Computed values

| crystal | space group | theory | enthalpy of formation [eV atom⁻¹] |
|---|---|---|---|
| CaBiCr2O8 | F222 | r2SCAN+U | -2.03 |